r2SCAN+rVV10 gives the reaction C5H5* → C5H4* + H* (ligand's decomposition on a metal; following CpH → C5H5* + H) on W(110) clean surface (cell cross-section 1.13 nm² parallel to the surface) a zero-point correction to the activation barrier of -0.19 eV and a zero-point correction to the reaction energy of -0.13 eV.

r2SCAN+rVV10 predicts that the reaction O-SiH3* + H2O2 → O-SiH2(OH)* + H2O (oxidant's insertion; following O-H* + SiH3(NiPr2) → O-SiH3* + HNiPr2; the grafted Si is bonded to one O of the surface) on SiO2(101) surface (α-cristobalite) bearing 4.9 OH/nm² as single silanols (cell cross-section 1.63 nm² parallel to the surface) has a zero-point correction to the activation barrier (from the adsorbed state) of -0.08 eV.

r2SCAN+rVV10 gives the reaction F* + H* → HF(g) (recombinative desorption) at two top atoms that face each other across a trough (Si-F and Ge-H) on H-terminated Si(110) except at the reaction site (cell cross-section 1.25 nm² parallel to the surface) (remark: the saddle may be that of another motion) a zero-point correction to the activation barrier of 0.00 eV.

r2SCAN+rVV10 gives the etch step (*NH)2(*O)Si(OH) + H2O(g) → (*NH)2Si(OH)2 + *OH (H2O breaking the Si-O back bond) on amorphous Si2N2O with 1.7 NH2, 3.4 OH and 3.4 NH per nm² (at the Si that starts bonded to O at 1.62, O at 1.66, N at 1.70 and N at 1.73 Å, whose 1.66 Å bond breaks, 1.18 nm² cell) (remark: one patch of a glass that a learned potential made; one site of one small amorphous model; the surface is metastable, as it has a lower form) a zero-point correction to the activation barrier (from the adsorbed state) of -0.07 eV, a zero-point correction to the transition-state energy (relative to the separated reactants) of 0.02 eV and a zero-point correction to the adsorption energy before reaction of 0.09 eV.

r2SCAN+rVV10 gives the etch step *InCl + HCl(g) → *InCl-Cl + H (on 1 As), where Cl is shared with In (HCl splitting its H-Cl bond; once the site has reacted with 1 HCl) on clean (110) facet of InAs (computational cell spanning 1.57 nm² in the surface plane) (remark: the molecule first splits at other atoms) a zero-point correction to the activation barrier (from an intermediate) of 0.00 eV and a zero-point correction to the transition-state energy (relative to the separated reactants) of 0.04 eV.

r2SCAN+rVV10 predicts that the reaction Si-H* + Zr(NEtMe)4 → Si-Zr(NEtMe)3* + HNEtMe (ligand exchange on a hydrogen-ended surface) on Si(100)-(2×1), with one H on each dimer atom (1.18 nm² cell) (remark: crowded by its periodic images; the saddle covers only part of the step) has a zero-point correction to the activation barrier (from the adsorbed state) of -0.04 eV and a zero-point correction to the transition-state energy (relative to the separated reactants) of -0.04 eV.

r2SCAN+rVV10 gives the reaction SiH3* → SiH2* + H* (further dissociation; following SiH3(NiPr2) → SiH3* + NiPr2*; the grafted Si is bonded to one O of the surface) on bare α-Al2O3 surface with (0001) orientation (cell cross-section 1.37 nm² parallel to the surface) a zero-point correction to the activation barrier of 0.00 eV and a zero-point correction to the reaction energy of -0.03 eV.

r2SCAN+rVV10 predicts that the etch step CHF3(g) → CHF2 (on 1 S) + F (on 1 Zn) (CHF3 breaking its C-F bond) on zb-ZnS(110), bare (simulation cell with a 1.22 nm² cross-section parallel to the surface) has a zero-point correction to the activation barrier (from the adsorbed state) of -0.05 eV, a zero-point correction to the transition-state energy (relative to the separated reactants) of -0.03 eV, a zero-point correction to the adsorption energy before reaction of 0.02 eV and a zero-point correction to the reaction energy (from the separated reactants to the product) of -0.02 eV.

r2SCAN+rVV10 gives the reaction Al-N-H* + TiCl4 → Al-N-TiCl3* + HCl (next cycle's ligand exchange; following N-H* + AlMe3 → N-AlMe2* + CH4 and then N-AlMe2* + NH3 → N-AlMe(NH2)* + CH4 and then N-AlMe(NH2)* + NH3 → N-Al(NH2)2* + CH4; the grafted Al is bonded to one N and two NH2 of the surface) on β-Si3N4(0001) with 6.0 NH2 and 6.0 NH per nm² (1.50 nm² cell) a zero-point correction to the activation barrier (from the adsorbed state) of -0.01 eV, a zero-point correction to the transition-state energy (relative to the separated reactants) of 0.05 eV, a zero-point correction to the adsorption energy before reaction of 0.06 eV and a zero-point correction to the reaction energy (from the separated reactants to the separated products) of -0.14 eV.

r2SCAN+rVV10 gives the reaction Ti(OiPr)4 → Ti(OiPr)3* + OiPr* (dissociative adsorption) on unpassivated TiN(100) surface (cell cross-section 1.16 nm² parallel to the surface) (remark: a structure isn't fully relaxed; crowded by its periodic images) a zero-point correction to the activation barrier (from the adsorbed state) of -0.02 eV and a zero-point correction to the transition-state energy (relative to the separated reactants) of -0.02 eV.

r2SCAN+rVV10 predicts that the reaction O-H* + SiH3(NiPr2) → O-SiH3* + HNiPr2 (first ligand exchange) on hydroxylated anatase TiO2(001), with 4.7 terminal OH per nm² (1.28 nm² cell) (remark: the saddle covers only a later part of the step) has a zero-point correction to the activation barrier (from the start of the path) of 0.05 eV and a zero-point correction to the transition-state energy (relative to the separated reactants) of 0.10 eV.

r2SCAN+rVV10 gives the etch step *OH + *OH → *O + H2O(g) (H2O forming from OH and a neighbouring OH; once the site has reacted with 2 HF) on bare wz-ZnO(10-10) slab (computational cell spanning 1.34 nm² in the surface plane) (remark: the initial surface may have a lower form) a zero-point correction to the activation barrier of -0.14 eV and a zero-point correction to the reaction energy (to the separated products) of -0.12 eV.

r2SCAN+rVV10 predicts that the etch step HBr(g) → Br (on 1 Hf) + H (on 1 O), with the surface's Hf-F and Hf-F formed, and O-Hf and Hf-F parted (HBr splitting its H-Br bond, starting over Hf and O) on fluorinated (-111) facet of m-HfO2 carrying 18.3 F per square nanometre (simulation cell with a 1.31 nm² cross-section parallel to the surface) (remark: the saddle covers only a later part of the step; the surface is metastable, as it has a lower form) has a zero-point correction to the activation barrier (from the adsorbed state) of -0.04 eV and a zero-point correction to the transition-state energy (relative to the separated reactants) of 0.00 eV.

r2SCAN+rVV10 predicts that the reaction CoCp(CO)2 → Co(C5H5)(CO)* + CO* (dissociative adsorption) on bare Cu(111) (0.88 nm² cell) (remark: a structure isn't fully relaxed) has a zero-point correction to the activation barrier (from the adsorbed state) of -0.02 eV, a zero-point correction to the transition-state energy (relative to the separated reactants) of -0.06 eV, a zero-point correction to the adsorption energy before reaction of -0.04 eV and a zero-point correction to the reaction energy (from the separated reactants to the product) of -0.07 eV.

r2SCAN+rVV10 gives the reaction NH2N(CH3)2(g) → NH2* + N(CH3)2* (dissociative adsorption; NH2 goes to the Ga rest atom and N(CH3)2 to the Ga adatom) at an adatom and the nearest rest atom (bare Ga and bare Ga) on clean GaN(0001) surface with gallium adatoms in a (2×2) arrangement (cell cross-section 1.05 nm² parallel to the surface) a zero-point correction to the activation barrier (from the adsorbed state) of -0.09 eV, a zero-point correction to the transition-state energy (relative to the separated reactants) of -0.03 eV, a zero-point correction to the adsorption energy before reaction of 0.06 eV and a zero-point correction to the reaction energy (from the separated reactants to the product) of -0.01 eV.

r2SCAN+rVV10 predicts that the etch step CH3Cl(g) → CH3 (on 1 Ge) + Cl (on 1 Ge) (CH3Cl breaking its C-Cl bond) on bare Ge(111), with adatoms and rest atoms (2×2) (computational cell spanning 1.66 nm² in the surface plane) has a zero-point correction to the activation barrier (from the adsorbed state) of -0.03 eV, a zero-point correction to the transition-state energy (relative to the separated reactants) of -0.02 eV, a zero-point correction to the adsorption energy before reaction of 0.02 eV and a zero-point correction to the reaction energy (from the separated reactants to the product) of -0.02 eV.

r2SCAN+rVV10 predicts that the reaction NH3(g) → NH2* + H* (dissociative adsorption; NH2 goes to the Sc atom and H to the N atom) at two bonded surface atoms (bare Sc and bare N) on clean GaN (10-10) (cell cross-section 1.32 nm² parallel to the surface) has a zero-point correction to the activation barrier (from the adsorbed state) of -0.16 eV, a zero-point correction to the transition-state energy (relative to the separated reactants) of -0.06 eV, a zero-point correction to the adsorption energy before reaction of 0.10 eV and a zero-point correction to the reaction energy (from the separated reactants to the product) of 0.02 eV.

r2SCAN+rVV10 gives the reaction BCl3 → BCl2* + Cl* (dissociative adsorption) on Al(111) clean surface (cell cross-section 1.10 nm² parallel to the surface) a zero-point correction to the activation barrier (from the adsorbed state) of -0.01 eV, a zero-point correction to the transition-state energy (relative to the separated reactants) of -0.03 eV, a zero-point correction to the adsorption energy before reaction of -0.02 eV and a zero-point correction to the reaction energy (from the separated reactants to the product) of -0.03 eV.